Simulation summary

When V$_2$Pd$_5$Pt (I4/mmm, No. 139) is calculated with r2SCAN meta-GGA (remark: not the ground state), the cell volume per atom is 15 Å^3/atom.